First-principles data

compound  space group  case  functional  remark  result
Al8SbAs7  #216  Ag interstitial (Ag_i), an ordered alloy  HSE06  -  distance from the Ag atom to its nearest neighbour, Al (charge +1) 2.64 Å
pristine Ru(0001)  -  C atom (in C7H9; bonded to 3 H and C) of the adsorbed product of the step Ru(EtCp)2 → Ru(EtCp)* + EtCp*, coverage 0.99 per nm²  PBEsol ΔSCF on r²SCAN+rVV10 geometries  its lab check passed, but had no case like this; the product may have lower forms  core-level C 1s binding energy (from the Fermi level, calibrated to one measured line) 284.87 eV
aqueous conversion of [Ce(NO3)(H2O)8]³⁺ (tricapped trigonal prismatic, singlet, ligand bound by 1 O) to [Ce(NO3)(H2O)6]³⁺ (dodecahedral, singlet, ligand bound by 2 O)  -  balanced by liquid water; ligand, in any protonation state: nitrate  ωB97M-V/SMD//B3LYP-D4 with no outer waters  not checked against measurements  standard Gibbs energy change at 25 °C -5.1 kJ/mol
ZnF2(110) with one added ZnF2 unit  -  reaction Zn(OCH3)2* → Zn(OCH3)2(g) at the added Zn atom (originally bonded to 5 F), 1.65 nm² cell  rev-vdW-DF2//r²SCAN+rVV10  not checked against measurements  desorption energy of the etch product 2.36 eV
α-cristobalite SiO2(101), θ(F) = 4.9 nm⁻²  -  etch step (*O)SiF3 + Cl(g) → *O• + SiClF3(g) (Cl• breaking the last Si-O back bond, from the Si side; once the site has reacted with 2 HF), 1.63 nm² cell  r²SCAN+rVV10  -  Bader charge of the reacting Si atom at the transition state 3.33 e; Bader charge of the reacting O atom at the transition state -1.12 e; Bader charge of the reacting Cl atom at the transition state -0.68 e
titanium-doped Hf0.25Zr0.75O2 in the polar Pca2_1 phase, Ti on 6.25% of cation sites  -  stress-free, one quasi-random Zr23Hf7Ti2O64 cell, single domain, axis 1 the long one and 3 along the polarization as counted from fluorite  LDA  not checked against measurements  piezoelectric constant d33 -3.2 pm/V; piezoelectric constant d31 -2.1 pm/V; piezoelectric constant d32 -2.8 pm/V; piezoelectric constant d15 -3.2 pm/V; piezoelectric constant d24 9.4 pm/V; piezoelectric constant d33,f of a clamped film (along c) -4.80 pm/V
gas-phase dissociative ionization e⁻ + VH(OEt)3 → VH(OEt)2 + OEt⁺ (rearranged) + 2 e⁻  -  -  r²SCAN-D4//ωB97X-D3(BJ)  not checked against measurements  thermochemical threshold energy at 0 K 9.95 eV
BAs (boron monoarsenide)  #216  under a constant hydrostatic tension of 2 GPa, in shear on (111) along [11-2], other stresses relaxed, stress and strain counted from the hydrostatic state  r²SCAN  -  distance between the B-As neighbours that the load stretches most (at 17.5% shear strain) 2.118 Å; distance between the B-As neighbours that the load stretches most (at 21% shear strain) 2.131 Å; distance between the B-As neighbours that the load stretches most (at 24.5% shear strain) 2.145 Å; distance between the B-As neighbours that the load stretches most (at 28% shear strain) 2.160 Å; distance between the B-As neighbours that the load stretches most (at 31.5% shear strain) 2.177 Å; distance between the B-As neighbours that the load stretches most (at 35% shear strain) 2.194 Å
hydrogen interstitial near the heterointerface of an amorphous Al2O3 film on amorphous SiO2  -  4.3 Å into the amorphous SiO2 from interface 2, bonded to 1 O at charge +1, bonded to 1 Si at charge -1, Fermi level at the VBM of amorphous Al2O3, against H2 molecules  HSE06  one site in one model; its rebonding leaves an atom further out short of a bond; the H stays a proton, with its electrons on the stack's own atoms; not checked against measurements  formation energy (charge 0) 2.01 eV
gaseous ZrCl2(OEt)  -  name: dichloro(ethoxo)zirconium  binary-encounter-Bethe (BEB) theory on G0W0 levels//ωB97X-D3(BJ)  not checked against measurements  electron-impact ionization rate coefficient (Maxwellian electrons, kT = 2 eV) 6.6e-16 m³/s; electron-impact ionization rate coefficient (Maxwellian electrons, kT = 3 eV) 4.6e-15 m³/s; electron-impact ionization rate coefficient (Maxwellian electrons, kT = 5 eV) 2.8e-14 m³/s; electron-impact ionization rate coefficient (Maxwellian electrons, kT = 10 eV) 1.4e-13 m³/s
vacuum-separated Hf0.5Zr0.5O2 (201) slab containing 8 cation planes and constructed from the antipolar orthorhombic structure (space group Pbca)  -  indexed on a 10.0 × 5.2 × 5.1 Å cell, Hf and Zr in alternate planes, with 6 H2O taken up on each face per 75 Å² cell  r²SCAN+rVV10  not checked against measurements; some molecules are loosely bound and turn easily; sensitive to the arrangement of H  mean Bader charge of H2O bound to no cations (at the face with the lower vacuum level) 0.01 e; mean bond length of H2O bound to 1 cation (at the face with the lower vacuum level) 2.26 Å; mean Bader charge of H2O bound to 1 cation (at the face with the lower vacuum level) 0.01 e
aqueous cleavage of the Si-O bond of Si(CH3)3-OH (a cluster model of a low-k organosilicate) by OH⁻  -  3 further explicit waters, etchant at 1 mol/L, associative path  LC-ωPBE-D3(BJ)/SMD//B3LYP-D4  this method missed its lab check  Gibbs energy of the reactant complex relative to the separated reactants (25 °C) 10.8 kJ/mol; Gibbs energy of the first transition state relative to the separated reactants (Si-O forms, 25 °C) 82.6 kJ/mol; Gibbs energy of the intermediate relative to the separated reactants (adduct, 25 °C) 68.0 kJ/mol; Gibbs energy of the second transition state relative to the separated reactants (Si-O breaks, 25 °C) 84.6 kJ/mol; Gibbs energy of the product complex relative to the separated reactants (25 °C) 11.7 kJ/mol
the reaction H2O* → OH* + H* on Ir(111) precovered with 2.9 PF3 per nm²  -  1.03 nm² cell  harmonic transition-state theory on RPBE//rev-vdW-DF2  -  log10 of the forward rate constant in s⁻¹ (200 °C) 3.2; log10 of the forward rate constant in s⁻¹ (300 °C) 4.8; log10 of the forward rate constant in s⁻¹ (400 °C) 5.9; log10 of the backward rate constant in s⁻¹ (300 °C, per site at unit coverages) 9.4
hydroxylated hexagonal La2O3(0001), with 10.0 OH per nm²  -  surface O atom (bonded to 2 La, and to Ta of the adsorbate; 0.1 Å below the adsorbate-free surface's top heavy atom) beside the adsorbed product of the step O-H* + Ta(NtBu)(NEt2)3 → O-Ta(NtBu)(NEt2)2* + HNEt2, coverage 0.83 per nm²  PBEsol ΔSCF on r²SCAN+rVV10 geometries  its lab check passed, but had no case like this; one of several forms of this termination; the surface is metastable, as it has a lower form; the product may have lower forms; a little less sure, as it converged slowly  core-level O 1s binding energy (from the vacuum level of the adsorbate-free surface, calibrated to one measured line) 532.93 eV
an extra Ge atom in amorphous Ti42Si8N50  -  relaxed from the largest voids, mean over sites  r²SCAN  this method missed its lab check; a learned potential made the glass; an estimate, as the glass settled further at some sites; the glass settled further at some sites; other atoms move most in some hops; single hops understate the barrier to diffusion  solution energy at the easiest hop's saddle (against bulk Ge) 2.60 eV
aqueous cleavage of the Si-N bond of Si(NHSiH3)2(NH2)-NH2 (a cluster model of silicon nitride) by the HO2⁻ anion with its O-O bond intact  -  3 further explicit waters, etchant at 1 mol/L, associative path  r²SCAN-D4/SMD//B3LYP-D4  this method missed its lab check  Gibbs energy of the product complex relative to the separated reactants (25 °C) -49.9 kJ/mol